r²SCAN predicts that neutral antisite Ta on the As sublattice (TaAs) (next to 1 As, 1 Mo, 2 Ta and 1 W) in As₆MoTaW₂ (Cm, No. 8) (30-atom cell) has a mean outward displacement of first-shell atoms from the defect site of -0.021 Å and a max. displacement of host atoms of 0.173 Å. r²SCAN predicts that the neutral Pd vacancy (VPd) (12-fold site) in BPd₆Y₂ (P4/mmm, No. 123) (36-atom cell) has a mean outward displacement of first-shell atoms from the defect site of -0.018 Å and a max. displacement of host atoms of 0.196 Å. r²SCAN gives the neutral Al vacancy (VAl) (site 1 of 2) in Al₂As₆Ga₃In (Pm, No. 6) (48-atom cell) a mean outward displacement of first-shell atoms from the defect site of -0.172 Å and a max. displacement of host atoms of 0.378 Å. r²SCAN predicts that neutral antisite In on the Pd sublattice (InPd) (site 3 of 3) in Ca₂InPd₄Sb₃ (P4̄m2, No. 115) (30-atom cell) has a mean outward displacement of first-shell atoms from the defect site of 0.151 Å and a max. displacement of host atoms of 0.326 Å. r²SCAN predicts that neutral antisite As on the Te sublattice (AsTe) in As₃PSc₈Te₃ (R3̄m, No. 166) (30-atom cell) has a mean outward displacement of first-shell atoms from the defect site of -0.176 Å and a max. displacement of host atoms of 0.203 Å. r²SCAN predicts that a neutral In vacancy in In2GaAl4P7 (Imm2) (28-atom cell) has a mean outward displacement of first-shell atoms from the defect site of -0.187 Å and a max. displacement of host atoms of 0.321 Å. HSE06 predicts that neutral antisite Hg on the Zn sublattice (HgZn) (site 2 of 3) in CdHg₃Te₇Zn₃ (R3m, No. 160) (42-atom cell) has a mean outward displacement of first-shell atoms from the defect site of 0.135 Å and a max. displacement of host atoms of 0.158 Å. r²SCAN predicts that a neutral Ti vacancy (site 2 of 3) in ZrTi5C6 (P-3m1) (48-atom cell) (remark: doubtful: the cell's symmetry or starting geometry may have kept it from a lower structure) has a mean outward displacement of first-shell atoms from the defect site of 0.065 Å and a max. displacement of host atoms of 0.067 Å. r²SCAN gives the neutral Li vacancy (VLi) in Cs₂LiO₄P (Cmc2₁, No. 36) (32-atom cell) a mean outward displacement of first-shell atoms from the defect site of 0.229 Å and a max. displacement of host atoms of 0.464 Å. r²SCAN gives a neutral Hf vacancy (next to 4 C and 2 N) in Hf5CN4 (I4/mmm) (50-atom cell) a mean outward displacement of first-shell atoms from the defect site of 0.077 Å and a max. displacement of host atoms of 0.121 Å. PBEsol gives neutral antisite Co on the Y sublattice (CoY) in Co₂LaY (Amm2, No. 38) (28-atom cell) a mean outward displacement of first-shell atoms from the defect site of -0.128 Å and a max. displacement of host atoms of 0.519 Å. r²SCAN predicts that neutral antisite Ge on the Ir sublattice (GeIr) in Ge₄IrRh₃ (Pm, No. 6) (32-atom cell) has a mean outward displacement of first-shell atoms from the defect site of 0.180 Å and a max. displacement of host atoms of 0.298 Å.